Simulation summary

At the DD-PBE0 on HSE06 geometries level, a Re substitutional (ReSi) in diamond cubic silicon [Fd-3m] (charge 0, spin 1/2, about D2d symmetry, nucleus: Si with 4 Si at 2.35 to 2.36 Å, 4.51 Å from the atom with the most spin, mean of 8 alike) (remark: a mean over unlike nuclei or directions) shows a site spin magnetisation (Voronoi-cell integration) of 0.001 electrons.